* Fe$_3$Ni$_2$(110) surface (space group #139), 5.3 Å film: PBE work function Φ 4.54 eV